LiO<sub>4</sub>Br, nanosheet, on the lattice of LiO4I by PBE0@PBE -> E<sub>vac</sub> − E<sub>CBM</sub> 3.57 eV
LuCl<sub>3</sub>, nanosheet by DFT (PBEsol) -> E<sub>vac</sub> − E<sub>CBM</sub> 2.94 eV
ZnCdCl<sub>4</sub>, nanosheet by DFT (PBE) -> E<sub>vac</sub> − E<sub>CBM</sub> 3.84 eV
GaAgBr<sub>4</sub>, nanosheet by HSE06 hybrid DFT -> E<sub>vac</sub> − E<sub>CBM</sub> 4.47 eV